DFT results

Ir₃Co₄ (11-20) surface (R3m, #160), 6.6 Å film by BEEF-vdW (remark: doubtful: it includes the strain energy of another functional's geometry) → surface energy σ 2.52 J/m2